DFT results

- a free-standing (010) film of 6 cation layers cut from antipolar orthorhombic (Pbca) Hf0.5Zr0.5O2, indexed on a 10.0 × 5.2 × 5.1 Å cell, Hf and Zr in alternate planes, with 2 HF taken up on each face per 51 Å² cell: r2SCAN+rVV10 (remark: not checked against measurements; sensitive to the arrangement of H) relaxation of the metal-layer spacing d_1,2 compared with the bulk crystal (first layer on the side with the higher vacuum energy level) -1.3 %, relaxation of the metal-layer spacing d_2,3 compared with the bulk crystal (first layer on the side with the higher vacuum energy level) 0.4 %, relaxation of the metal-layer spacing d_3,4 compared with the bulk crystal (first layer on the side with the higher vacuum energy level) -0.2 %, relaxation of the metal-layer spacing d_4,5 compared with the bulk crystal (first layer on the side with the higher vacuum energy level) 0.3 %, relaxation of the metal-layer spacing d_5,6 compared with the bulk crystal (first layer on the side with the higher vacuum energy level) -1.1 %
- substrate-free HfO2 film 6 cation layers thick, cut parallel to the (100) plane of the cubic Fm-3m crystal, H2O uptake: 1 per 25 Å² per face: r2SCAN+rVV10 (remark: not checked against measurements; the film left that phase as it relaxed, and what it became depends on the search) surface relaxation of the metal-layer spacing d_1,2 compared with the bulk crystal (first layer outermost, mean of both surfaces) 3.1 %, surface relaxation of the metal-layer spacing d_2,3 compared with the bulk crystal (first layer outermost, mean of both surfaces) 3.8 %, surface relaxation of the metal-layer spacing d_3,4 compared with the bulk crystal (first layer outermost, mean of both surfaces) 3.6 %
- substrate-free film of 8 cation planes cut parallel to (100) from a halite-type MgO crystal (Fm-3m), 2×2 supercell, 4 HF adsorbed on each surface per 35 Å² cell: r2SCAN+rVV10 (remark: not checked against measurements) surface relaxation of the metal-layer spacing d_1,2 compared with the bulk crystal (first layer outermost, mean of both surfaces) 54.9 %, surface relaxation of the metal-layer spacing d_2,3 compared with the bulk crystal (first layer outermost, mean of both surfaces) -0.2 %, surface relaxation of the metal-layer spacing d_3,4 compared with the bulk crystal (first layer outermost, mean of both surfaces) 0.1 %, surface relaxation of the metal-layer spacing d_4,5 compared with the bulk crystal (first layer outermost, mean of both surfaces) 0.1 %
- (010) slab in vacuum with 10 cation layers cleaved from bulk θ-Al2O3 (space group C2/m), planes indexed using lattice constants 11.8, 2.9, 5.6 Å, after adsorption of 6 H2O on each face of the 64 Å² cell: r2SCAN+rVV10 (remark: not checked against measurements) surface relaxation of the metal-layer spacing d_1,2 compared with the bulk crystal (first layer outermost, mean of both surfaces) 1.4 %, surface relaxation of the metal-layer spacing d_2,3 compared with the bulk crystal (first layer outermost, mean of both surfaces) -0.8 %, surface relaxation of the metal-layer spacing d_3,4 compared with the bulk crystal (first layer outermost, mean of both surfaces) 0.7 %, surface relaxation of the metal-layer spacing d_4,5 compared with the bulk crystal (first layer outermost, mean of both surfaces) -0.6 %, surface relaxation of the metal-layer spacing d_5,6 compared with the bulk crystal (first layer outermost, mean of both surfaces) 0.5 %
- freestanding (101)-oriented rutile GeO2 (P42/mnm) film 6 cation layers thick, 2×1 cell (46 Å²), 1 O on each side, each exchanged for 2 Cl: r2SCAN+rVV10 (remark: not checked against measurements) relaxation of the metal-layer spacing d_1,2 compared with the bulk crystal (first layer on the side with the higher vacuum energy level) 0.5 %, relaxation of the metal-layer spacing d_2,3 compared with the bulk crystal (first layer on the side with the higher vacuum energy level) 0.1 %, relaxation of the metal-layer spacing d_3,4 compared with the bulk crystal (first layer on the side with the higher vacuum energy level) 0.0 %, relaxation of the metal-layer spacing d_4,5 compared with the bulk crystal (first layer on the side with the higher vacuum energy level) 0.3 %, relaxation of the metal-layer spacing d_5,6 compared with the bulk crystal (first layer on the side with the higher vacuum energy level) -0.8 %
- free-standing (100) film of 6 cation layers cut from body-centred tetragonal (P42/mnm) AlN, planes indexed in a 5.3 × 5.3 × 3.1 Å lattice, (2×1) surface mesh, loading of 2 HF/33 Å² on each face: r2SCAN+rVV10 (remark: not checked against measurements) surface relaxation of the metal-layer spacing d_1,2 compared with the bulk crystal (first layer outermost, mean of both surfaces) 1.7 %, surface relaxation of the metal-layer spacing d_2,3 compared with the bulk crystal (first layer outermost, mean of both surfaces) 0.5 %, surface relaxation of the metal-layer spacing d_3,4 compared with the bulk crystal (first layer outermost, mean of both surfaces) 0.3 %
- zb-ZnO (F-43m) (110) free-standing film of 10 cation layers, planes indexed in a 4.5 × 4.5 × 4.5 Å lattice, (2×2) surface mesh, loading of 6 H2O/58 Å² on each face: r2SCAN+rVV10 (remark: not checked against measurements) surface relaxation of the metal-layer spacing d_1,2 compared with the bulk crystal (first layer outermost, mean of both surfaces) 15.8 %, surface relaxation of the metal-layer spacing d_2,3 compared with the bulk crystal (first layer outermost, mean of both surfaces) -5.8 %, surface relaxation of the metal-layer spacing d_3,4 compared with the bulk crystal (first layer outermost, mean of both surfaces) 2.7 %, surface relaxation of the metal-layer spacing d_4,5 compared with the bulk crystal (first layer outermost, mean of both surfaces) -1.7 %, surface relaxation of the metal-layer spacing d_5,6 compared with the bulk crystal (first layer outermost, mean of both surfaces) 1.3 %